Calculated properties

| formula | space group | system | method | remark | result |
|---|---|---|---|---|---|
| Cd3Mg2S3Te2 (11-20) surface | R3m | 8.5 Å thick layer | PBEsol | - | surface energy 0.3 J/m2 |
| TaW5 (100) surface | C2/m | 9.5 Å thick layer | r2SCAN | - | density of states within about 0.2 eV of the Fermi level 0.743 states/eV per atom |
| Ga6AlN7 | I-4m2 | C substituting for N (site 2 of 4), 7.14% C | AK13 | - | largest spin moment on one atom 0.299 μB |
| AlGaIn6P8 | R3m | - | r2SCAN | - | lattice constant a 4.097 Å; lattice constant c 80.49 Å |
| Ge3SiTi2 | C2 | - | r2SCAN | - | mean distance from Si to its 10 nearest neighbours 2.755 Å; mean distance from Ge to its 10 nearest neighbours 2.757 Å |
| Mo2O9Zn3 | P2_1/m | Ag substituting for Zn (Ag_Zn) (site 3 of 3), 1 out of 6 | LDA | - | theoretical widest gap near the Fermi level 2.329 eV; theoretical gap between filled and empty levels 0.400 eV |
| Ag2Cu7 | I4/mmm | - | LDA | doubtful: it includes the strain energy of another functional's geometry | formation energy 0.1 eV/atom |
| Fe4Ni4Pt5 | P-1 | - | r2SCAN | - | lattice constant a 3.761 Å; lattice constant b 6.999 Å; lattice constant c 6.999 Å |